Calculated properties

transition-state theory on r2SCAN+rVV10 gives the reaction RuCp2 → C10H9Ru* + H* (by C-H scission, with the H going to the surface's N; RuCp2 = bis(cyclopentadienyl)ruthenium) at a full inhibitor layer of 3-hexyne (bound by hexyne → C6H9* + ½ H2; 2.8 per nm²) on clean TiN (100) facet (1.78 nm² cell, gas at 10 Pa) (remark: not checked against measurements; a spectator ligand has slipped on or left its metal; an unconfirmed saddle; its electronic state is in doubt; the product can fall back, so it assumes a further step that takes 1 s; with estimated vibrations) a log10 of the net rate per site in s⁻¹, ignoring competing reactions (150 °C) of -39.2, a log10 of the net rate per site in s⁻¹, ignoring competing reactions (250 °C) of -34.0 and a log10 of the net rate per site in s⁻¹, ignoring competing reactions (350 °C) of -30.5.
transition-state theory on HSE06-D3(BJ)//r2SCAN+rVV10 predicts that the reaction O-H* + PCl3 → O-PCl2* + HCl on a-SiO$_{2}$ with a surface OH coverage of 4.1 per nm² (1.45 nm² cell, gas at 10 Pa) (remark: r2SCAN+rVV10 missed its lab check on sticking probabilities; one patch of a glass that a learned potential made; the slab has a lower form) has a log10 of the net rate per site in s⁻¹, ignoring competing reactions (150 °C) of -11.0, a log10 of the net rate per site in s⁻¹, ignoring competing reactions (250 °C) of -8.9, a log10 of the net rate per site in s⁻¹, ignoring competing reactions (350 °C) of -7.4 and a log10 of the net rate per site in s⁻¹, ignoring competing reactions (450 °C) of -6.2.
transition-state theory on r2SCAN+rVV10 predicts that the reaction RuO4 → RuO3* + O* at a full inhibitor layer of bis(dimethylamino)dimethylsilane (bound by SiMe2(NMe2)2 → SiC6H17N2* + ½ H2; 1.9 per nm²), less one molecule per cell, on bare Ru(0001) (1.57 nm² cell, gas at 10 Pa) (remark: not checked against measurements; an unconfirmed saddle; with estimated vibrations) has a log10 of the net rate per site in s⁻¹, ignoring competing reactions (150 °C) of 4.3, a log10 of the net rate per site in s⁻¹, ignoring competing reactions (250 °C) of 4.3 and a log10 of the net rate per site in s⁻¹, ignoring competing reactions (350 °C) of 4.2.
transition-state theory on rev-vdW-DF2//r2SCAN+rVV10 predicts that the reaction MoCl5 → MoCl4* + Cl* at a full inhibitor layer of acetic acid (bound by AcOH + OH* → C2H3O2* + H2O; 4.1 per nm²) on a-TiO$_{2}$ with a surface OH coverage of 4.1 per nm² (1.46 nm² cell, gas at 10 Pa) (remark: not checked against measurements; one patch of a glass that a learned potential made; the product can fall back, so it assumes a further step that takes 1 s; with estimated vibrations) has a log10 of the net rate per site in s⁻¹, ignoring competing reactions (250 °C) of -9.7, a log10 of the net rate per site in s⁻¹, ignoring competing reactions (400 °C) of -10.7 and a log10 of the net rate per site in s⁻¹, ignoring competing reactions (550 °C) of -11.3.
transition-state theory on rev-vdW-DF2//r2SCAN+rVV10 predicts that the reaction MoOCl4 → MoOCl3* + Cl* at a full inhibitor layer of acetylacetone (enol) (bound by Hacac → C5H7O2* + ½ H2; 3.3 per nm²) on bare Mo(110) surface (1.54 nm² cell, gas at 10 Pa) (remark: not checked against measurements; a product has no bond to the surface, and might desorb; an unconfirmed saddle; each molecule is taken to wait as the bound ion; the adsorbed precursor is ionized, so this holds only at about one per cell; the product can fall back, so it assumes a further step that takes 1 s; with estimated vibrations) has a log10 of the net rate per site in s⁻¹, ignoring competing reactions (250 °C) of -4.3, a log10 of the net rate per site in s⁻¹, ignoring competing reactions (400 °C) of -4.5 and a log10 of the net rate per site in s⁻¹, ignoring competing reactions (550 °C) of -6.1.
transition-state theory on ωB97M-V//r2SCAN+rVV10 predicts that the reaction O-H* + HfCp2Cl2 → O-Hf(C5H5)2Cl* + HCl (HfCp2Cl2 = dichlorobis(cyclopentadienyl)hafnium) at a full inhibitor layer of (dimethylamino)trimethylsilane (bound by SiMe3(NMe2) + H* → SiC3H9* + C2H7N; 2.5 per nm²), less one molecule per cell, on a-HfO$_{2}$ with a surface OH coverage of 6.7 per nm² (1.19 nm² cell, gas at 10 Pa) (remark: not checked against measurements; from a constrained structure, not a true saddle; one patch of a glass that a learned potential made; with estimated vibrations) has a log10 of the net rate per site in s⁻¹, ignoring competing reactions (150 °C) of -4.0, a log10 of the net rate per site in s⁻¹, ignoring competing reactions (250 °C) of -3.1 and a log10 of the net rate per site in s⁻¹, ignoring competing reactions (350 °C) of -2.6.
transition-state theory on r2SCAN+rVV10 predicts that the reaction AlMe3 → AlMe2* + Me* (AlMe3 = trimethylaluminium) on bare W(110) surface (1.13 nm² cell, gas at 10 Pa) (remark: this method missed its lab check on sticking probabilities; an upper limit; no saddle was found; other bonds change too) has a log10 of the net rate per site in s⁻¹, ignoring competing reactions (150 °C) of 4.5, a log10 of the net rate per site in s⁻¹, ignoring competing reactions (250 °C) of 4.4, a log10 of the net rate per site in s⁻¹, ignoring competing reactions (350 °C) of 4.4 and a log10 of the net rate per site in s⁻¹, ignoring competing reactions (450 °C) of 4.4.
transition-state theory on optB88-vdW//r2SCAN+rVV10 predicts that the reaction [C11H19O2]* + HfCp(NMe2)3 → NMe2* + [C11H19O2]Hf(C5H5)(NMe2)2 (HfCp(NMe2)3 = (cyclopentadienyl)tris(dimethylamido)hafnium) at a full inhibitor layer of 2,2,6,6-tetramethyl-3,5-heptanedione (enol) (bound by Hthd + NH2* → C11H19O2* + NH3; 1.7 per nm²) on amorphous Si3N4 with 4.3 NH2 and 4.3 NH per nm² (1.16 nm² cell, gas at 10 Pa) (remark: not checked against measurements; from a constrained structure, not a true saddle; its edge-sharing tetrahedra may be unusually reactive; one patch of a glass that a learned potential made; the final products' energy is unknown; the slab has a lower form; with estimated vibrations) has a log10 of the net rate per site in s⁻¹, ignoring competing reactions (150 °C) of -84.6, a log10 of the net rate per site in s⁻¹, ignoring competing reactions (250 °C) of -69.2 and a log10 of the net rate per site in s⁻¹, ignoring competing reactions (350 °C) of -58.8.